Computed values

Co₂AgCu(010) surface [Cm], 3.9 Å film; DFT-PBEsol; total magnetic moment per atom: 0.91 μB per atom
FeNiB₂(010) surface [Amm2], 5.8 Å film; DFT-PBE; total magnetic moment per atom: 0.34 μB per atom